Computed values

Ge(111):H (1 H per top Ge), etch step (*Ge)3GeH + HCl(g) → (*Ge)3GeCl + H2(g) (HCl replacing H), supercell cross-section 1.25 nm² by r²SCAN+rVV10 → newly formed Ge–Cl bond distance in the product state 2.20 Å